Crystal & Case & Method & Remark & Binding energy relative to 2 separated H interstitials 5.8 Å deep in amorphous HfO2 (positive for binding), with the Fermi level at the a-HfO2 CBM [eV] \\
\hline
V_O–2H complex near the interface of a-HfO2 on a-Al2O3 & distance from interface 1 into the amorphous Al2O3: 0.1 Å & hybrid DFT (HSE06) & one site in one model; not checked against measurements & -0.69 \\